Calculated properties

Calculations on PdB$_2$S$_4$O$_{16}$ (P$\bar{1}$, triclinic) with r2SCAN+rVV10 shifted to the HSE06 gap yield an onset of direct absorption at 1 per μm of 5.30 eV, a computed onset above band gap of 1.63 eV, an onset of direct absorption at 10 per μm of 5.59 eV, a direct absorption at 589 nm of 0.00 per μm and an efficiency of an ideal solar cell 0.5 μm thick by direct absorption of 0.1 %.
Calculations on C$_{15}$H$_8$N$_2$OS (P2$_1$, monoclinic) with r2SCAN+rVV10 shifted to the HSE06 gap yield an onset of direct absorption at 1 per μm of 2.82 eV, a computed onset above band gap of 0.19 eV, an onset of direct absorption at 10 per μm of 3.00 eV, a direct absorption at 589 nm of 0.00 per μm and an efficiency of an ideal solar cell 0.5 μm thick by direct absorption of 5.9 %.
With r2SCAN shifted to the HSE06 gap, we obtain for the strontium zinc oxide SrZnO$_2$ (Pna2$_1$, orthorhombic) an onset of direct absorption at 1 per μm of 3.69 eV, a computed onset above band gap of 0.06 eV, an onset of direct absorption at 10 per μm of 4.52 eV, a direct absorption at 589 nm of 0.00 per μm and an efficiency of an ideal solar cell 0.5 μm thick by direct absorption of 0.6 %.
With r2SCAN shifted to the HSE06 gap, we obtain for GaSrPO (P6$_3$mc, hexagonal) an onset of direct absorption at 1 per μm of 2.93 eV, a computed onset above band gap of 0.11 eV, an onset of direct absorption at 10 per μm of 3.05 eV, a direct absorption at 589 nm of 0.00 per μm and an efficiency of an ideal solar cell 0.5 μm thick by direct absorption of 5.4 %.
Calculations on the yttrium zinc oxide Y$_2$ZnO$_4$ (C2/m, monoclinic) with r2SCAN shifted to the HSE06 gap yield an onset of direct absorption at 1 per μm of 4.84 eV, a computed onset above band gap of 0.21 eV, an onset of direct absorption at 10 per μm of 6.29 eV, a direct absorption at 589 nm of 0.00 per μm and an efficiency of an ideal solar cell 0.5 μm thick by direct absorption of 0.0 %.
Calculations on tarbuttite (Zn$_2$PO$_5$H) with r2SCAN shifted to the HSE06 gap yield an onset of direct absorption at 1 per μm of 6.05 eV, a computed onset above band gap of 0.67 eV, an onset of direct absorption at 10 per μm of 7.16 eV, a direct absorption at 589 nm of 0.00 per μm and an efficiency of an ideal solar cell 0.5 μm thick by direct absorption of 0.0 %.
Calculations on the lithium gallium protactinium bromide LiGaPaBr$_6$ (P$\bar{3}$1c, trigonal) with r2SCAN+rVV10 shifted to the HSE06 gap yield an onset of direct absorption at 1 per μm of 4.47 eV, a computed onset above band gap of 1.26 eV, an onset of direct absorption at 10 per μm of 4.78 eV, a direct absorption at 589 nm of 0.00 per μm and an efficiency of an ideal solar cell 0.5 μm thick by direct absorption of 0.5 %.
Calculations on HfZrO4 (I41md) with r2SCAN shifted to the HSE06 gap yield an onset of direct absorption at 1 per μm of 5.98 eV, a computed onset above band gap of 0.54 eV, an onset of direct absorption at 10 per μm of 6.25 eV, a direct absorption at 589 nm of 0.00 per μm and an efficiency of an ideal solar cell 0.5 μm thick by direct absorption of 0.0 %.
Calculations on the yttrium bismuth titanium oxide YBi$_{15}$Ti$_{12}$O$_{48}$ (P1, triclinic) with r2SCAN shifted to the HSE06 gap yield an onset of direct absorption at 1 per μm of 4.20 eV, a computed onset above band gap of 0.46 eV, an onset of direct absorption at 10 per μm of 4.62 eV, a direct absorption at 589 nm of 0.00 per μm and an efficiency of an ideal solar cell 0.5 μm thick by direct absorption of 0.0 %.
Calculations on CaV(AsO4)2 (C2/m) with r2SCAN+U shifted to the HSE06 gap yield an onset of direct absorption at 1 per μm of 3.33 eV, a computed onset above band gap of 0.17 eV, an onset of direct absorption at 10 per μm of 4.37 eV, a direct absorption at 589 nm of 0.00 per μm and an efficiency of an ideal solar cell 0.5 μm thick by direct absorption of 1.3 %.
Calculations on MgNi3F8 (R-3m) with r2SCAN+U+rVV10 shifted to the HSE06 gap yield an onset of direct absorption at 1 per μm of 6.33 eV, a computed onset above band gap of 0.26 eV, an onset of direct absorption at 10 per μm of 7.79 eV, a direct absorption at 589 nm of 0.00 per μm and an efficiency of an ideal solar cell 0.5 μm thick by direct absorption of 0.0 %.
Calculations on K$_2$RbAsO$_4$ (I$\bar{4}$2m, tetragonal) with r2SCAN shifted to the HSE06 gap yield an onset of direct absorption at 1 per μm of 5.88 eV, a computed onset above band gap of 0.72 eV, an onset of direct absorption at 10 per μm of 6.39 eV, a direct absorption at 589 nm of 0.00 per μm and an efficiency of an ideal solar cell 0.5 μm thick by direct absorption of 0.0 %.